First-principles data

RPBE on rescaled r2SCAN geometries run on titanium disilicide [Fddd, No. 70], free-standing 0.87 nm thick (111) film, a the shortest and c the longest lattice parameter, 14-atomic-layer film, Si-terminated top and bottom by a cut 0.28 Å above the next Si layer, Cl coverage of 4.4 atoms/nm² as an ordered layer on the top face, temperature 300 K, transport direction [10-1] (remark: not checked against measurements) finished: ballistic conductance per unit width at E − E_F = -0.2 eV = 4.24 G₀/nm, ballistic conductance per unit width at E − E_F = -0.1 eV = 3.75 G₀/nm, ballistic conductance per unit width at E − E_F = +0.1 eV = 4.31 G₀/nm, ballistic conductance per unit width at E − E_F = +0.2 eV = 4.16 G₀/nm
PBEsol + non-self-consistent spin-orbit coupling on rescaled r2SCAN geometries run on IrAl3 [P63/mmc, No. 194], free-standing 0.85 nm thick (11-20) film, conduction along [1-100] at 300 K, 4 atomic planes thick (remark: not checked against measurements) finished: ballistic conductance per unit width = 4.56 G₀/nm, Sharvin conductance per unit cross section G_Sh/A = 0.414 ×10¹⁵ S/m², ballistic conductance per unit area normalised by its bulk value = 1.59, conductivity ratio σ/σ_bulk assuming equal, constant relaxation times = 1.45
RPBE on rescaled r2SCAN geometries run on AlCu3 [Pmmn, No. 59], free-standing 0.39 nm thick (010) film, [001] transport at 300 K, Al/Cu-terminated on both sides, 3 atomic layers, axes chosen so that a is shorter than b (remark: not checked against measurements) finished: ballistic conductance per unit width = 4.30 G₀/nm, Sharvin conductance per unit cross section G_Sh/A = 0.844 ×10¹⁵ S/m², ballistic conductance per unit area normalised by its bulk value = 0.902, conductivity ratio σ/σ_bulk assuming equal, constant relaxation times = 0.713
PBEsol on rescaled r2SCAN geometries run on Al3Os2 [I4/mmm, No. 139], free-standing 1.88 nm thick (101) film, 31-layer slab, Al-terminated on both sides, outermost Al–Al interlayer spacing 0.59 Å before relaxation, transport along [1-1-1] at 300 K (remark: not checked against measurements; functionals differ widely on its moments) finished: ballistic conductance per unit width = 6.37 G₀/nm, Sharvin conductance per unit cross section G_Sh/A = 0.263 ×10¹⁵ S/m², ballistic conductance per unit area normalised by its bulk value = 0.847, conductivity ratio σ/σ_bulk assuming equal, constant relaxation times = 0.560
PBEsol on rescaled r2SCAN geometries run on HfAl3 [I4/mmm, No. 139], free-standing 1.16 nm thick (101) film, D0_22, 13-layer slab, both surfaces Al-terminated, cleavage plane 0.90 Å above the next Al plane, T = 300 K, transport along [1-1-1] (remark: not checked against measurements; partly reconstructed from the ideal cut) finished: ballistic conductance per unit width at E − E_F = -0.2 eV = 6.85 G₀/nm, ballistic conductance per unit width at E − E_F = -0.1 eV = 6.28 G₀/nm, ballistic conductance per unit width at E − E_F = +0.1 eV = 4.30 G₀/nm, ballistic conductance per unit width at E − E_F = +0.2 eV = 3.75 G₀/nm
PBEsol on rescaled r2SCAN geometries run on niobium monoarsenide [I41md, No. 109], free-standing 1.13 nm thick (112) film, 10 atomic layers thick, different top and bottom surfaces, ordered adsorption of O (3.2 atoms/nm²) on the Nb-terminated top only, conduction along [1-10] at 300 K (remark: not checked against measurements; functionals differ widely on its moments) finished: ballistic conductance per unit width = 1.73 G₀/nm, Sharvin conductance per unit cross section G_Sh/A = 0.120 ×10¹⁵ S/m², ballistic conductance per unit area normalised by its bulk value = 1.94, conductivity ratio σ/σ_bulk assuming equal, constant relaxation times = 0.557, ballistic conductance normalized to the clean-film value in the same crystallographic direction = 0.487
RPBE on rescaled r2SCAN geometries run on AlPt [P213, No. 198], free-standing 0.73 nm thick (100) film, 6 atomic planes, Al/Pt-terminated top and bottom, each cut 0.92 Å above the next Al/Pt plane, 300 K, J ∥ higher-σ in-plane <100> axis (remark: not checked against measurements) finished: ballistic conductance per unit width at E − E_F = -0.2 eV = 4.82 G₀/nm, ballistic conductance per unit width at E − E_F = -0.1 eV = 4.81 G₀/nm, ballistic conductance per unit width at E − E_F = +0.1 eV = 4.29 G₀/nm, ballistic conductance per unit width at E − E_F = +0.2 eV = 4.11 G₀/nm
PBEsol on rescaled r2SCAN geometries run on AlSc [Pm-3m, No. 221], free-standing 2.39 nm thick (110) film, conduction along [001] at 300 K, 10 atomic planes thick (remark: not checked against measurements) finished: ballistic conductance per unit width at E − E_F = -0.2 eV = 11.7 G₀/nm, ballistic conductance per unit width at E − E_F = -0.1 eV = 11.0 G₀/nm, ballistic conductance per unit width at E − E_F = +0.1 eV = 12.2 G₀/nm, ballistic conductance per unit width at E − E_F = +0.2 eV = 12.5 G₀/nm
RPBE on rescaled r2SCAN geometries run on Cu [Fm-3m], free-standing 1.07 nm thick (100) film, 6 atomic layers, with 7.8 Cl atoms/nm² adsorbed in an ordered layer on the top face, 300 K, current along [011] (remark: not checked against measurements) finished: ballistic conductance per unit width at E − E_F = -0.2 eV = 11.6 G₀/nm, ballistic conductance per unit width at E − E_F = -0.1 eV = 9.74 G₀/nm, ballistic conductance per unit width at E − E_F = +0.1 eV = 11.5 G₀/nm, ballistic conductance per unit width at E − E_F = +0.2 eV = 13.1 G₀/nm
r2SCAN meta-GGA run on NbSi2 [P6222], free-standing 1.1 nm thick (0001) film, 5 atomic layers, 300 K, current along [11-20] (remark: not checked against measurements) finished: ballistic conductance per unit width = 8.22 G₀/nm, Sharvin conductance per unit cross section G_Sh/A = 0.580 ×10¹⁵ S/m², ballistic conductance per unit area normalised by its bulk value = 1.62, conductivity ratio σ/σ_bulk assuming equal, constant relaxation times = 1.09
PBEsol on rescaled r2SCAN geometries run on dipalladium silicide [P-62m, No. 189], free-standing 0.19 nm thick (0001) film, 1 atomic layer, both faces Pd/Si-terminated and cut 1.75 Å above the next Pd/Si layer, T = 300 K, current along [11-20] (remark: not checked against measurements) finished: ballistic conductance per unit width at E − E_F = +0.1 eV = 3.91 G₀/nm
PBEsol on rescaled r2SCAN geometries run on zirconium trialuminide [I4/mmm, No. 139], free-standing 5.38 nm thick (001) film, D0₂₃ structure, 37 atomic layers, Al-terminated on both faces with the cut 2.14 Å above the next Al/Zr layer, 300 K, current along [010] (remark: not checked against measurements) finished: ballistic conductance per unit width = 30.5 G₀/nm, Sharvin conductance per unit cross section G_Sh/A = 0.440 ×10¹⁵ S/m², ballistic conductance per unit area normalised by its bulk value = 0.997, conductivity ratio σ/σ_bulk assuming equal, constant relaxation times = 0.937